Computed values

chalcopyrite Sb2SiZn; PET-OMAD-S (machine-learned potential); B0: 52 GPa
AlB3N2P2 (Cm, monoclinic), free-standing 2D crystal, 2 layers thick; HSE06+D3; average distance from each atom to its closest neighbor: 1.606 Å; separation of the outermost nuclei along the surface normal: 9.707 Å; mean layer spacing: 6.327 Å
CHfW (P31m, trigonal), neutral native W interstitial, simulation box of 27 atoms; r2SCAN+SOC; DOS within ~0.4 eV of EF: 0.407 states/eV per atom
Fe3Mn2Ni2(100) (C2/m, monoclinic), 4.9 Å thick; DFT (PBEsol) (remark: not the ground state); E_vac − EF: 4.62 eV
CaSiSr (P31m, trigonal), Zn incorporated on the Si sublattice (next to 6 Ca and 3 Sr), 1 out of 9; DFT (PBEsol); lattice constant a: 8.016 Å; cell length c: 4.800 Å; average distance from the dopant site to its 9 nearest neighbors: 3.245 Å; lattice volume change on a per-atom basis: 1.045 %
NbV6Mo2 (C2/m), (001) surface, 8.7 Å film; GAM (remark: doubtful: it includes the strain energy of another functional's geometry); E_surf: 3.44 J/m²
MoN4Nb2Zr (P3m1, trigonal); DFT (PBEsol); minimum optical phonon frequency ω_min at the Γ point (imaginary modes negative): 94.44 cm-1
AlLiP2S6 (C2/c, monoclinic), free-standing 2D crystal, thickness 1 layer; HSEsol; calculated lowest direct band-gap energy E_dir: 4.075 eV
beta-PbO2 (P42/mnm), (110) surface, 10.6 Å film; optB88-vdW; E_surf: 0.84 J/m²
Au2InSn (R3m), (11-20) surface, 7.9 Å film; HISS; E_vac − EF: 4.41 eV
PbSbO2I (Cmcm), (100) surface, 11.5 Å film; HSE06 hybrid DFT; electron affinity χ: 4.35 eV
LiInSi2O6 (C2/c), Zn substituting for In, 1 in 4; r2SCAN meta-GGA; substitution energy E_sub: 2.88 eV